| formula | symmetry | method | remark | formation energy [eV/atom] |
|---|---|---|---|---|
| tetragonal KRb5O2Te | No. 123 | GGA-PBEsol | - | -0.97 |
| orthorhombic CuPt2W | No. 47 | HSE06 | - | -0.21 |
| ScAlSn | I4/mmm | r²SCAN+rVV10 | doubtful: it includes the strain energy of another functional's geometry | -0.49 |
| tetragonal Ni2PdIrGe2 | No. 99 | r²SCAN+rVV10 | - | -0.32 |
| InPbS3 | P-31m | BEEF-vdW | - | -0.31 |
| rhombohedral GaCd3La4 | No. 166 | r²SCAN+SOC | - | -0.43 |
| trigonal Ga4In2As3Sb3 | No. 156 | r²SCAN+SOC | doubtful: it includes the strain energy of another functional's geometry | -0.31 |
| cubic CuRhZrSc | No. 216 | GGA-PBEsol | - | -0.53 |
| hexagonal CsIF2 | No. 194 | vdW-DF3-opt1 | - | -2.13 |
| Rb2BeO2 | I4/mmm | MACE-MPA-0 (machine-learned potential) | - | -1.82 |
| hexagonal SrHSI | No. 186 | PET-OMat-S (machine-learned potential) | - | -1.32 |
| cubic Ag4ScMg | No. 216 | LDA | doubtful: it includes the strain energy of another functional's geometry | -0.14 |
| orthorhombic Au6Mg3CaLi2 | No. 65 | MACE-MPA-0 (machine-learned potential) | - | -0.59 |
| rhombohedral ThLiNTe | No. 166 | GGA-PBEsol | - | -1.47 |
| hexagonal Hf2MgB6 | No. 191 | HSE06 | - | -0.74 |
| orthorhombic GeSi5 | No. 44 | PET-OMAD-S (machine-learned potential) | - | 0.00 |
| hexagonal PtPdGe | No. 186 | GGA-PBEsol | - | -0.48 |
| tetragonal Al6AgBa | No. 123 | GGA-PBEsol | - | -0.18 |
| monoclinic TiSrBaTe2Se2 | No. 4 | PET-OMat-S (machine-learned potential) | - | -1.45 |
| Mg4ZnHgO6 | C2/m | BEEF-vdW | - | -2.04 |
| trigonal Al5GaN3As3 | No. 156 | LDA | doubtful: it includes the strain energy of another functional's geometry | -0.75 |
| monoclinic WMo5Nb4Ta2 | No. 8 | r²SCAN | - | -0.08 |
| monoclinic Mg2Pb2SeSTe2 | No. 6 | r²SCAN | - | -0.89 |
| triclinic W2SeSTe2 | No. 1 | LDA | doubtful: it includes the strain energy of another functional's geometry | -0.44 |